First-principles data

crystal, space group, case, theory, cell volume per atom [Å³ per atom]
V8CrMo3, C2/m, +1% biaxial strain in the (100) plane, PET-MAD-S 1.6 (machine-learned potential), 14
InGa6Sb5As2, R3m, -, DFT-PBEsol, 28